First-principles data

According to r²SCAN+rVV10, CdInSbTe [#29] has a total magnetic moment per atom of 0.00 μB/atom.